{"compound": "baddeleyite (ZrO2)", "system": "defect pair of a tantalum atom occupying a zirconium lattice site and a hydrogen interstitial, +1 charge state, S = 1/2, symmetry close to C1", "method": "HSE", "remark": "this charge is never the stable one", "N↑ − N↓ summed over all H atoms [electrons]": 0.02, "N↑ − N↓ summed over all O atoms [electrons]": 0.24, "N↑ − N↓ summed over all Ta atoms [electrons]": 0.66, "N↑ − N↓ summed over all Zr atoms [electrons]": 0.08}
{"compound": "HfZrO4", "space_group": "Pc", "system": "defect pair of an yttrium atom occupying a hafnium lattice site and a hydrogen interstitial, spin-1/2 center of approximate C1 symmetry in the -1 charge state, polar o-phase, Hf and Zr ordered on alternate (001) planes", "method": "PBEsol on HSE06 geometries", "remark": "this charge is never the stable one", "N↑ − N↓ summed over all H atoms [electrons]": 0.20, "N↑ − N↓ summed over all Hf atoms [electrons]": 0.08, "N↑ − N↓ summed over all O atoms [electrons]": 0.28, "N↑ − N↓ summed over all Y atoms [electrons]": 0.02, "N↑ − N↓ summed over all Zr atoms [electrons]": 0.42}
{"compound": "hexagonal La2O3", "system": "defect pair of a zirconium atom occupying a lanthanum lattice site and a hydrogen interstitial, +1 charge state, S = 1/2, symmetry close to C1", "method": "DD-PBE0 on HSE06 geometries", "remark": "this charge is never the stable one", "N↑ − N↓ summed over all H atoms [electrons]": 0.34, "N↑ − N↓ summed over all La atoms [electrons]": 0.10, "N↑ − N↓ summed over all O atoms [electrons]": 0.27, "N↑ − N↓ summed over all Zr atoms [electrons]": 0.28}
{"compound": "tetragonal SrTiO3", "space_group": "I4/mcm", "system": "Mg on Ti's site next to interstitial H, charge 0, spin 1/2, about C1 symmetry", "method": "r²SCAN on HSE06 geometries", "remark": "this charge is never the stable one; some of the distortion may be the host's own", "N↑ − N↓ summed over all H atoms [electrons]": 0.00, "N↑ − N↓ summed over all Mg atoms [electrons]": 0.00, "N↑ − N↓ summed over all O atoms [electrons]": 1.08, "N↑ − N↓ summed over all Sr atoms [electrons]": -0.01, "N↑ − N↓ summed over all Ti atoms [electrons]": -0.06}